Computed values

Crystal, Symmetry, System, Theory, Remark, Result, measured
Nb2RuNiSn2, I-42d, -, r2SCAN, -, density 8.619 g/cm³; mean distance to the nearest neighbour 2.605 Å; lattice constant a 6.085 Å; lattice constant c 12.13 Å; mean distance from the Nb site to its 4 nearest neighbours 2.632 Å, -
LaAuS2, Pmma, -, HSE06, -, lowest optical phonon at the zone centre (negative if imaginary) 31.23 cm⁻¹, -
Sc8In2AlGa, Imm2, -, optB86b-vdW, -, density of states within about 0.4 eV of the Fermi level 1.171 states/eV per atom, -
Cs3RbH4Se4, P1, -, PBEsol, -, formation energy -0.71 eV per atom, -
ordered Hf0.5Ti0.5Ru, P4/mmm, same cell size and shape as HfRu2In, PBEsol+SOC, -, density of states within about 0.2 eV of the Fermi level 0.256 states/eV per atom, -
BaAg2Si2, I4/mmm, "biaxial ε∥ = -2%, (110) plane", LDA (VWN), -, density of states within about 0.2 eV of the Fermi level 0.380 states/eV per atom, -
SnSb2O6, C2/c, -, r2SCAN, -, density 6.613 g/cm³; mean distance to the nearest neighbour 1.974 Å; lattice constant a 17.19 Å; lattice constant b 4.852 Å; lattice constant c 5.517 Å; β of the conventional cell 90.79 °, -
Hf2MoC3, C2/m, -, r2SCAN, -, density of states within about 0.4 eV of the Fermi level 0.224 states/eV per atom; highest zone-centre vibration of the computed cell 694.9 cm⁻¹, -
YScIn2N4, R-3m, +0.8% strain applied along the [0001] axis, LDA, -, computed smallest direct gap 1.912 eV, -
Ba2BiO6, Fm-3m, -, r2SCAN, -, volume 16.4 Å³ per atom, -
CuAl2PS2, I-4m2, -, LAK, -, mean electron effective mass 0.44 electron masses, -
ordered Hf0.5Zr0.5O2, P-4m2, shear strain of +1.5% between the [001] and [110] directions, SCAN0, -, computed band gap 7.10 eV, -
HfNbRuCu, Pmmm, -, HSE06, -, computed band gap 0.00 eV, -
PtNiGeSi, Pmm2, -, LDA, -, volume 13.4 Å³ per atom, -
Ag2Zn2In2Te3Se3, P1, -, HSE06, -, computed band gap 0.76 eV, -
TiNbNi, Fmmm, -, SevenNet-l3i5 (machine-learned potential), -, bulk modulus 182 GPa, -
Ba2TlVO6, I4/m, on the lattice of Ba2TlNbO6, PBEsol, doubtful, lowest optical phonon at the zone centre (negative if imaginary) -75.09 cm⁻¹, -
Al2Te3, Cc, at 1.5 GPa, PBEsol, -, computed band gap 1.15 eV, "Al2Te3 (hexagonal, P63mc) at ambient pressure: band gap 2.3 eV"
Cs2Al2P2S, C2/m, "biaxial ε∥ = -1%, (001) plane", PET-OMat-S (machine-learned potential), -, lowest optical phonon at the zone centre (negative if imaginary) 37.45 cm⁻¹, -
half-Heusler ScPdSb, -, -, WC, -, formation energy -1.08 eV per atom, -
BaRhAl6, P4/mmm, -, r2SCAN, -, density 4.079 g/cm³; mean distance to the nearest neighbour 2.687 Å; lattice constant a 4.362 Å; lattice constant c 8.603 Å; mean distance from the Rh site to its 8 nearest neighbours 2.562 Å, -
CdIn2SiO6, R3, same cell size and shape as ZnIn2SiO6, PBEsol, -, static dielectric constant 12.3, -
Ti5Ru, Cmmm, -, SG4, -, volume 15.8 Å³ per atom, -
Pd2AgAs, Fm-3m, -, PBEsol, -, volume 15.4 Å³ per atom, -
Ba3Hf3Sb2P4, P-1, -, HSE06, -, formation energy -1.11 eV per atom, -
AgCuMgSnTe4, I-4, +2% strain applied along the [001] axis, r2SCAN, -, "energy relative to the unstrained cell 1.147 meV/atom; uniaxial stress, positive in tension 0.592 GPa", -
BaRh2AsP, I4mm, -, PET-OMAD-S (machine-learned potential), -, bulk modulus 83 GPa, -
RbTlSe, R3m, -, PBEsol, -, elastic Debye temperature 112.7 K, -
RuRh2Al3, P4/mmm, -, PBEsol, -, volume 13.1 Å³ per atom, -
KCuCl2, I-42d, -, PBEsol, -, lowest optical phonon at the zone centre (negative if imaginary) 50.37 cm⁻¹; mean electronic relative permittivity 3.475; long-wavelength refractive index (mean over directions) 1.864, -
ScCu4Cd, F-43m, "biaxial ε∥ = -2.4%, (110) plane", PBEsol, -, volume 13.6 Å³ per atom, -
CsMgAuSe2, Cmme, -, r2SCAN, -, mean electron effective mass 0.42 electron masses, -